Lu2Be2SiO7 in P-421m
functional: r²SCAN
density: 6.92 g/cm³
energy above competing phases: -2 meV/atom
cohesive energy: 6.81 eV/atom